With rev-vdW-DF2 on r2SCAN+rVV10 geometries, we obtain for one N2 molecule in SiO$_2$ (amorphous, low density) (at one cell's bottleneck, in a ring of 8 Si and 8 O atoms, centred 2.76 Å from the nearest atom of the undisturbed glass, closest contact N to O 2.84 Å) (remark: not checked against measurements; the glass is a bond-switching model; one of the path's saddles is unconfirmed, so the barrier may be too low; the top is approximate, as no saddle converged) a permeation barrier (highest point on the lowest-barrier path through the glass, relative to the free gas) of -0.01 eV and a diffusion energy barrier ΔE$_{diff}$ (top of the easiest pathway through the glass, with the lowest-energy site as zero) of 0.26 eV.